r2SCAN+rVV10 gives Na2PtTe2 in Immm (remark: without LO-TO splitting) a top zone-centre optical mode of 184 cm^-1.
r2SCAN predicts that NbO2F in P3m1 (remark: without LO-TO splitting) has a top zone-centre optical mode of 881 cm^-1.
r2SCAN predicts that ZnCN2 in I-4m2 (remark: without LO-TO splitting) has a top zone-centre optical mode of 2102 cm^-1.
r2SCAN gives Nd2Ti2O7 in P-1 (remark: without LO-TO splitting) a top zone-centre optical mode of 812 cm^-1.